First-principles data

Within r²SCAN-D4//ωB97X-D3(BJ), the precursor complex in the gas-phase ligand metathesis of TaCl5 with Al(C2H5)3 giving Ta(C2H5)Cl4 and Al(C2H5)2Cl (singlet state) (remark: not checked against measurements) is found to have an enthalpy at 298 K with respect to the infinitely separated reactants of -35.6 kJ/mol.
Within PBE0-D3(BJ)//ωB97X-D3(BJ), the reactant complex of the gas-phase abstraction Ru(C6H6)(chd) + OH → Ru(cyclo[CH2CHCHCHCHCH])(C6H6) + H2O (doublet; chd: 1,3-cyclohexadiene) (remark: not checked against measurements) is found to have an enthalpy at 298 K with respect to the infinitely separated reactants of -136.6 kJ/mol.
the product complex of the gas-phase ligand exchange Pt(CH3)2(cod) + AlCl3 → Pt(CH3)(cod)Cl + Al(CH3)Cl2 (singlet; cod: 1,5-cyclooctadiene) was studied in PW6B95-D3(BJ)//ωB97X-D3(BJ) (remark: not checked against measurements), where its enthalpy at 298 K with respect to the infinitely separated reactants equals -104.1 kJ/mol.
Within PW6B95-D3(BJ)//ωB97X-D3(BJ), the pre-reaction complex of the gas-phase reaction WCl5 + HOSiH2OSiH2OH → W(OSiH2OSiH2OH)Cl4 + HCl (doublet; path: proton relay through the neighboring OH; second reactant: a molecular model of a pair of neighbouring silanols; surface modeled: silica) (remark: not checked against measurements; strong spin-orbit coupling is left out) is found to have an enthalpy at 298 K with respect to the infinitely separated reactants of -83.1 kJ/mol.
the encounter complex of W(CO)5 and SiH2Cl2 en route to the oxidative-addition product WH(SiHCl2)(CO)5 in the gas phase (singlet state) was studied in PBE0-D3(BJ)//ωB97X-D3(BJ) (remark: not checked against measurements), where its enthalpy at 298 K with respect to the infinitely separated reactants equals -69.0 kJ/mol.
Within r²SCAN-D4//ωB97X-D3(BJ), the reactant complex of the gas-phase ligand exchange RhCp(CO)2 + AlH3 → RhH(CO)2 + AlH2Cp (singlet) (remark: not checked against measurements) is found to have an enthalpy at 298 K with respect to the infinitely separated reactants of -69.3 kJ/mol.
an intermediate of the gas-phase ligand exchange Ti(CH3)Cl3 + AlH3 → TiHCl3 + AlH2(CH3) (singlet, with both the old and the new bonds) was studied in r²SCAN-D4//ωB97X-D3(BJ) (remark: not checked against measurements), where its enthalpy at 298 K with respect to the infinitely separated reactants equals -56.0 kJ/mol.
Within ωB97M-V//ωB97X-D3(BJ), a reaction intermediate for the protolytic cleavage IrF6 + HCl → IrClF5 + HF (gas phase) (quartet, whose only reacting bonds are the old Ir-F and the new H-F) (remark: not checked against measurements; strong spin-orbit coupling is left out) is found to have an enthalpy at 298 K with respect to the infinitely separated reactants of 35.9 kJ/mol.
the reactant complex of the gas-phase abstraction Mo(N(CH3)2)4 + OH → Mo(CH3NCH2)(N(CH3)2)3 + H2O (doublet spin state) was studied in r²SCAN-D4//ωB97X-D3(BJ) (remark: not checked against measurements), where its enthalpy at 298 K with respect to the infinitely separated reactants equals -311.6 kJ/mol.
Within PBE0-D3(BJ)//ωB97X-D3(BJ), the reactant complex of the gas-phase oxidative addition CuI + SiH2Cl2 → CuH(SiHCl2)I (singlet) (remark: not checked against measurements) is found to have an enthalpy at 298 K with respect to the infinitely separated reactants of -78.0 kJ/mol.
Within PW6B95-D3(BJ)//ωB97X-D3(BJ), the reactant complex of the gas-phase silylation InF3 + Si2H6 → In(SiH3)F2 + SiH3F (singlet) (remark: not checked against measurements) is found to have an enthalpy at 298 K with respect to the infinitely separated reactants of -40.9 kJ/mol.
Within r²SCAN-D4//ωB97X-D3(BJ), the gas-phase SiCl4 + Al(CH3)3 ligand-exchange product complex before dissociation into SiCl3CH3 and Al(CH3)2Cl (singlet state) (remark: not checked against measurements) is found to have an enthalpy at 298 K with respect to the infinitely separated reactants of -133.7 kJ/mol.